Formula & Space group & System & Method & Mean atomic volume [Å3/atom] \\
\hline
PdPt3 & Cmmm & -0.5% [100] uniaxial strain & CHGNet 0.3.0 (machine-learned potential) & 15.6 \\
ordered BiGa0.5In0.5S3 & P-6m2 & +1.5% [0001] uniaxial strain & SevenNet-0 (machine-learned potential) & 25.3 \\
AsNa3Te4 & P-42_1c & - & PBE & 31.2 \\
Sr6N2BiSb & Fm-3m & - & PET-OMAD-S (machine-learned potential) & 27.3 \\